[MACE-MPA-0 (machine-learned potential)] Pt2CdCoO4 [No. 10]: minimum optical phonon frequency ω_min at the Γ point (imaginary modes negative) = 54.59 cm⁻¹
[SevenNet-l3i5 (machine-learned potential)] Sn2HfTiO6 [No. 38]: minimum optical phonon frequency ω_min at the Γ point (imaginary modes negative) = -93.28 cm⁻¹
[PBEsol] stannite Cu2CdSnSe4: minimum optical phonon frequency ω_min at the Γ point (imaginary modes negative) = 44.71 cm⁻¹
[r2SCAN] cubic KTaO3, (111) plane strained biaxially by +0.8%: minimum optical phonon frequency ω_min at the Γ point (imaginary modes negative) = -50.76 cm⁻¹
[SevenNet-l3i5 (machine-learned potential)] InGaN2 [P-4m2], +1.5% uniaxial strain along [001]: minimum optical phonon frequency ω_min at the Γ point (imaginary modes negative) = 144.8 cm⁻¹
[PBEsol] cubic perovskite SnHfO3: minimum optical phonon frequency ω_min at the Γ point (imaginary modes negative) = -172.6 cm⁻¹
[LDA] InSe, nanosheet, in-plane εxx = εyy = +2%: minimum optical phonon frequency ω_min at the Γ point (imaginary modes negative) = 36.92 cm⁻¹
[PET-OMat-S (machine-learned potential)] Mo3RuCo2Si3 [No. 156]: minimum optical phonon frequency ω_min at the Γ point (imaginary modes negative) = 39.74 cm⁻¹
[rev-vdW-DF2] 2H graphite (C), biaxially strained by +1% in the (0001) plane, cell otherwise fixed: minimum optical phonon frequency ω_min at the Γ point (imaginary modes negative) = 45.74 cm⁻¹
[PBE] SiGe [No. 160], (0001) plane strained biaxially by +1.6%: minimum optical phonon frequency ω_min at the Γ point (imaginary modes negative) = 91.81 cm⁻¹
[PBE] ZnAl6SiN8 [No. 6], biaxially strained by +1.5% in the (010) plane, cell otherwise fixed: minimum optical phonon frequency ω_min at the Γ point (imaginary modes negative) = 164.6 cm⁻¹, mean clamped-ion dielectric constant = 4.812
[PBE] Ge3Sn [No. 186]: minimum optical phonon frequency ω_min at the Γ point (imaginary modes negative) = 37.22 cm⁻¹